When tetragonal (P42/nmc) ZrO2:Ba with Ba at a cation-site fraction of 6.25% and compensating V_O at an O-site fraction of 3.12% (in-plane cell vectors of the polar phase's (111) plane scaled by +2% biaxial strain, own orientation of lowest energy, one special quasi-random Zr30Ba2O62 cell) is calculated with r2SCAN (remark: the same calculation in r2SCAN+rVV10 missed its lab check; the tetragonal cell is distorted, and is tetragonal only on average), the mean static k value at fixed strain is 50.2, the static κ normal to the film at fixed strain, fourfold axis about 55° off the film normal is 32.1, the smallest principal static relative permittivity, strain-clamped is 25.0, the intermediate principal static dielectric constant (strain-clamped) is 42.9 and the highest principal component of the static clamped-strain permittivity is 82.7.
We ran r²SCAN on r²SCAN+rVV10 geometries on a surface Ru atom (bonded to 12 Ru; 2.0 Å below the surface's top heavy atom; one of 16 alike) of bare Ru(0001) and found that its Ru Bader charge (ground state) is 0.06 e and its Bader charge on Ru in the core-hole state, including the charge of the hole is -0.26 e.
We ran HSE06 on r²SCAN+rVV10 geometries on perovskite-type SrHfO3 in which barium replaces 4 of the strontium atoms in 8 formula units (one quasi-random cell, stress-free, space group Pmm2) (remark: not checked against measurements) and found that its calculated E_gap is 5.46 eV.
When an O atom (bonded to 2 In and 1 Ga; 3.15 Å from the defect) at interstitial H (charge -1; as a hydroxyl; nearest metals Ga at 2.4 Å, In at 2.7 Å, In at 2.7 Å, In at 2.8 Å and In at 2.8 Å) in a-In–Ga–Zn–O with cation ratio In:Ga:Zn = 2:1:1 is calculated with HSE06 on r²SCAN geometries (remark: such values missed their lab check; a learned potential made the glass; metals trap two of the electrons, and in HSE06 such forms are almost never as stable as charge +1), the oxygen-17 quadrupolar coupling C_Q is 5.02 MHz.
When the etch step (*O)3Si(OH) + HF(g) + MeOH(g) → (*O)3SiF + CH3OH(g) + H2O(g) (HF replacing OH, with MeOH as the proton's relay) on a-SiO2 with 4.1 OH/nm² (one Si at the site coordinated before the step to O at 1.59, 1.61, 1.64 and 1.65 Å, 1.45 nm² simulation cell) is calculated with HSE06-D3(BJ)//r²SCAN+rVV10 (remark: not checked against measurements; one patch of a glass that a learned potential made; one site of one small amorphous model; the surface is metastable, as it has a lower form), the total co-adsorption energy of the two molecules in the initial state, negative for binding is -1.42 eV, the reaction energy from the separated reactants to the separated products is -0.04 eV, the reaction energy ΔE = E(separated products) − E(separated reactants), best site found is -0.24 eV and the ΔE from separated reactants to adsorbed products, prior to desorption is -0.87 eV.
We ran r²SCAN+rVV10 on the polar Pca2₁ phase of Hf0.5Zr0.5O2 with 6.25 cat.% La and compensating vacancies on 1.56% of O sites ((001) film, in-plane biaxial strain +2%, a single quasi-random Hf15Zr15La2O63 configuration) and found that its effective coordination of La atoms is 6.6, its mean bond length around La is 2.409 angstrom, its effective coordination of Hf atoms is 6.5, its mean bond length around Hf is 2.142 angstrom, its effective coordination of Zr atoms is 6.4 and its mean bond length around Zr is 2.149 angstrom.
We ran HSE06 ΔSCF on r²SCAN+rVV10 geometries on an N atom (bonded to 2 H and C, and to Ga of the surface; donating an H bond to O) of intact adsorbed aniline on a-InGaZnO4 (6.9 OH/nm²) (0.86 nm⁻² coverage) (remark: not checked against measurements; one small patch, and a learned potential made the glass; the surface is metastable, as it has a lower form) and found that its shift in nitrogen 1s binding energy from that of nitrogen bonded to 2 H and C in gaseous aniline is -0.14 eV.
When 4L-WS2 in the AbA-BcB-CbC-BcB configuration (stacking written from the bottom layer up, anion sites capitalized) is calculated with r²SCAN+rVV10 (remark: not checked against measurements), the interlayer binding energy Eb per interface is 22.48 meV/Å^2, the electrostatic potential jump from the vacuum below to the vacuum above is -54.3 mV and the out-of-plane 2D polarisation (positive upwards) is -0.481 pC/m.
When the reaction MoCl4(g) + 4 SiH4(g) → MoSi2(s) + 2 SiCl2(g) + 8 H2(g) is calculated with ωB97M-V with measured sublimation enthalpies and rev-vdW-DF2's formation energy of the solid (remark: this method missed its lab check), the enthalpy of reaction at 298 K is -2.59 eV.
We ran transition-state theory on r²SCAN+rVV10 on bis(ethylcyclopentadienyl)ruthenium adsorbed on a full inhibitor layer of HCOOH (bound by HCOOH + NH2* → CHO2* + NH3; 4.3 per nm²), less one molecule per cell, on amorphous Si3N4 film surface with NH2 and NH site densities of 4.3 and 4.3 nm⁻², respectively (A = 1.16 nm², P = 10 Pa) (remark: not checked against measurements; crowded by its periodic images; one patch of a glass that a learned potential made; the slab has a lower form; with estimated vibrations) and found that its log10(θ) at adsorption-desorption equilibrium for the intact molecule, 250 °C, reactions ignored is -5.2.
We ran ωB97M-V//ωB97X-D3(BJ) on the gas-phase dissociative ionization e⁻ + Si(tBu)F3 → SiF3⁺ + tBu + 2 e⁻ (remark: not checked against measurements) and found that its minimum energy thermochemically required for the reaction at 0 K is 12.99 eV.
We ran PBEsol on r²SCAN geometries on lithium interstitial in hydrogenated silicon nitride glass (SiN:H), 20 at.% hydrogen (q = 0, cell-to-cell mean) (remark: not checked against measurements; the glass is a bond-switching model; charge or spin leaves the guest in some cells; the guest binds to a flaw of the glass in some cells) and found that its migration energy barrier to a distance of 10 Å, referenced to the lowest site is 1.09 eV.
When polar orthorhombic ZrO2 containing Si on 6.25% of cation sites and uncompensated V_O on 1.56% of O sites (fully relaxed at zero stress, one Zr30Si2O63 special quasirandom structure, uniform switching path that exchanges the polar and spacer layers) is calculated with PBEsol (remark: not checked against measurements), the ferroelectric switching energy barrier is 33.9 meV per formula unit, the energy difference between the reversed and initial states at fixed dopant positions is 23.9 meV per formula unit and the spontaneous polarisation along c, taken as half the switched charge is 43.5 μC/cm2.
We ran r²SCAN-D4//ωB97X-D3(BJ) on the gas-phase dissociative ionization e⁻ + Ta(O)Me3 → TaMe3⁺ + O + 2 e⁻ (remark: not checked against measurements) and found that its minimum energy thermochemically required for the reaction at 0 K is 14.80 eV.
We ran PBE0-D3(BJ) on the gas-phase reaction GaBr3(NH2Me) → GaBr3 + MeNH2 (remark: this method missed its lab check) and found that its bond dissociation enthalpy (BDE) at 298 K is 138.4 kJ mol⁻¹ and its ΔS_rxn at 298 K and 1 bar is 155 J/(mol K).
When the band of the Ge-H stretch of GeH2 bonded to two Si (4 modes per cell) at the reacting site before the step H* + H* → H2(g) (with one atom from each of two neighbouring top atoms that aren't dimerised (GeH-H and GeH-H); each site atom also has an outer H) on H-terminated Si(001)-(2×1) (simulation cell of 2.4 nm²) is calculated with PBEsol, the intensity-weighted average harmonic wavenumber is 2019 cm-1.
When an O vacancy in amorphous In-Zn oxide (In:Zn = 2:1) (168-atom sample no. 5, Fermi level at the conduction band minimum, against ½O2) is calculated with HISS (remark: a learned potential made the glass; not checked against measurements), the lowest defect formation energy over all sites, charge state 0 is 2.61 eV.
When gaseous CF3CH2CF3 (name: 1,1,1,3,3,3-hexafluoropropane) is calculated with ωB97M-V//ωB97X-D3(BJ) (remark: not checked against measurements; the ion is at best metastable), the adiabatic EA (anion rearranges during geometry optimization) is -0.55 eV and the anion vertical detachment energy (after anion rearrangement) is 3.27 eV.
We ran LDA on wurtzite GaN with La on 41.7% of the cation sites (stress-free, one quasi-random Ga28La20N48 cell) (remark: not checked against measurements) and found that its c-axis longitudinal speed of sound under open-circuit conditions is 5.35 km s⁻¹.
When the gas-phase dissociation SnF(dmamp) → SnF + dmamp (dmamp: 1-dimethylamino-2-methyl-2-propoxo) is calculated with PBE0-D3(BJ)//ωB97X-D3(BJ) (remark: not checked against measurements), the ΔE_diss(0 K) is 4.09 eV.
We ran PBEsol on HSE06 geometries on Ti on Sn's site in rutile SnO2 in P42/mnm (charge +1, spin 1/2, about C2v symmetry, nucleus: Sn with 6 O at 2.05 to 2.10 Å, 4.76 Å from the atom with the most spin) (remark: the isotropic part lacks core polarization) and found that its ¹¹⁹Sn isotropic hyperfine parameter is 27.0 MHz and its A_dip(¹¹⁹Sn) (A∥ = A_iso + 2A_dip) is 0.41 MHz.
When Si2Cl6 on unpassivated TiN(100) (non-dissociative adsorption, θ = 0.86 nm⁻²) is calculated with r²SCAN+rVV10 (remark: partly dissociated, with a bond stretched by over 18%), the shortest Si-Ti bond length between adsorbate and surface is 2.70 angstrom, the shortest Cl-Ti bond length between adsorbate and surface is 2.43 angstrom, the shortest Si-N bond length between adsorbate and surface is 1.84 angstrom, the maximum change in Si–Si bond length upon adsorption is 0.475 angstrom and the largest Δd(Si-Cl) on adsorption is 0.441 angstrom.
When the jump of one host Si atom into a neighboring Si vacancy in CoSi in P213 (2.71 Å jump with fractional vector -0.19, 0.31, 0.5) is calculated with PBEsol (remark: not checked against measurements; not relaxed in its magnetic state), the forward hop barrier is 1.03 eV.
When a hafnium–oxygen divacancy (V_{Hf}–V_{O}) in monoclinic HfZrO4 in Pc (polar orthorhombic phase, Hf and Zr in alternate (001) planes, charge -3, spin 1/2, on the O site with 2 Hf and 1 Zr at a mean 2.11 Å, about C1 symmetry, nucleus: Zr with 7 O at 2.04 to 2.28 Å, 3.55 Å from the atom with the most spin) is calculated with HSE06 (remark: not checked against measurements), the CQ(⁹¹Zr) is 22.0 MHz and the EFG asymmetry (Vxx − Vyy)/Vzz is 0.77.